DFT results

Formula & System & Functional & Shortest bond from adsorbate O to surface Zr [Å] & Shortest bond from adsorbate O to surface O [Å] \\
\hline
atomic O adsorbed on fluorinated monoclinic ZrO2(001), with 7.5 bridging F per nm² & coverage 0.93 per nm² & r2SCAN+rVV10 & 2.09 & 1.48 \\